Computed values

When a Zn atom (bonded to 4 O; 3.05 Å from the defect) at an O vacancy with one H 3.8 Å away (charge -1; as H on metal; the missing O was bonded to 1 In, 1 Ga and 2 Zn; the metals nearest to the vacant site are Zn at 1.6 Å, In at 1.6 Å, Zn at 2.1 Å, Zn at 2.4 Å and Ga at 2.9 Å) in amorphous multicomponent oxide with In, Ga and Zn cations in a mole ratio of 1:1:4 is calculated with DFT-r2SCAN (remark: such values missed their lab check; a learned potential made the glass; it may ionize in a larger cell; metals trap two of the electrons, and in HSE06 such forms are almost never as stable as charge +1), the QCC C_Q for Zn-67 is 14.1 MHz and the electric field gradient asymmetry parameter is 0.61.